crystal; symmetry; case; method; remark; result
zinc-blende GaAs; F-43m; interstitial Ta, charge +2, spin 3/2, about Td symmetry, nucleus: Ta with 4 Ga at 2.67 to 2.68 Å and 6 As at 2.84 Å, part of the defect and with the most spin; PBEsol on HSE06 geometries; "transition-metal guests' couplings missed their lab check; the orbital term is left out, and may be large; the isotropic part lacks core polarization"; axial ¹⁸¹Ta hyperfine coupling b (A∥ = a + 2b) 0.00 MHz
a single Mg adatom on Mo(211); -; -; DFT-PBEsol; the same calculation in r2SCAN+rVV10 missed its lab check on barriers; "hopping diffusion barrier in the easiest direction 0.219 eV; hopping diffusion barrier in the second easiest direction 1.154 eV"
third transition state in the aqueous cleavage of the Si-O bond of Si(NH2)(OH)2-OSiH3 (a cluster model of silicon oxynitride) by HF2⁻ with NH4⁺; -; "3 further explicit waters, etchant at 1 mol/L, its parts already together, associative path; at this point: Si-O breaks"; ωB97M-V/SMD//B3LYP-D4; -; "Si-O Wiberg bond order (bond to the leaving group) 0.11; intrinsic atomic orbital charge on the central Si 1.93 e; intrinsic atomic orbital charge on the leaving O -1.04 e"
bare tetragonal W2N(001), of the β-Mo2N type; -; ordered monolayer of the carboxylic acid C9H18O2 (R-COOH → RCOO* + ½ H2, R = octyl); optB88-vdW on rev-vdW-DF2 geometries; "not checked against measurements; the uncoated surface has a lower, rebuilt form; a small difference, which magnifies errors"; reaction energy per added molecule (on going from 3.64 to 5.46 per nm², negative if favourable) -4.2 eV
wurtzite GaN; P63mc; Pd on Ga's site, neutral, 3 unpaired electrons; hybrid DFT (HSE06); -; "on-site force constant of Pd (softest direction) 11.9 eV/Å²; on-site force constant of Pd (intermediate direction) 11.9 eV/Å²; on-site force constant of Pd (stiffest direction) 12.0 eV/Å²"
(001) SnF4; -; reaction Sn* + 4 F* + 3 H2(g) → Sn vacancy + SnH3F(g) + 3 HF(g) at a top Sn atom (originally bonded to 6 F), 1.65 nm² cell; RPBE//r²SCAN+rVV10; r2SCAN+rVV10 missed its lab check on which materials etch; overall reaction energy per atom removed 2.28 eV
α-cristobalite SiO2(101) surface with 4.9 single silanol groups per nm²; -; "I atom (in a molecule with no bond to the surface; bonded to 5 F) of intact adsorbed IF5, coverage 0.61 per nm²"; r²SCAN on r²SCAN+rVV10 geometries; -; "Bader charge of I (ground state) 3.07 e; Bader charge of I (with the core hole, counting its charge) 2.92 e; adsorbate's gain of Bader electrons with the core hole (which overstates the charge transfer) 0.18"
the aqueous cleavage of the Si-C bond of SiF3-CH2F (a cluster model of a low-k film, as made or after a plasma) by F⁻; -; 3 further explicit waters, etchant at 1 mol/L, associative path; LC-ωPBE-D3(BJ)/SMD//B3LYP-D4; "this method missed its lab check; no saddle was found, so a constrained structure stands in for it"; Gibbs energy of the first transition state relative to the separated reactants (Si-F forms, 25 °C) 33.2 kJ/mol
glassy ZrF4; -; reaction Zr* + 4 F* + CO(g) → Zr vacancy + ZrF4(CO)(g) at a top Zr atom (originally bonded to 6 F), 1.39 nm² cell; RPBE//r²SCAN+rVV10; "not checked against measurements; one site of one small amorphous model"; overall reaction energy per atom removed 1.23 eV
bulk diffusion of Hf in Rh; -; -; DFT (r2SCAN); this method missed its lab check; activation energy including any defect formation 3.54 eV
an N vacancy with added H and F near the interface of Si3N4 on the polar faces of GaN; -; 1.4 Å into the GaN from interface 1, the Ga face, (0001), of GaN against Si3N4; HISS; "one site in one model; a metastable level in HSE06; the same calculation in HSE06 missed its lab check"; "transition level above valence band of GaN (+3/+2) 2.77 eV; transition level above valence band of GaN (+2/+1) 2.20 eV"
(0001)-oriented β-Si3N4 capped with F and NH at respective areal densities of 6.0 and 6.0 per nm²; -; "etch step (*N)SiF3 + COF2(g) → *N(COF) + SiF4(g) (COF2 breaking the last Si-N back bond; once the site has reacted with 2 HF), 1.50 nm² cell"; HSE06-D3(BJ)//r²SCAN+rVV10 with a CCSD(T) cluster correction; "not checked against measurements; a better way to the gas may need less"; desorption energy of the gaseous product 0.32 eV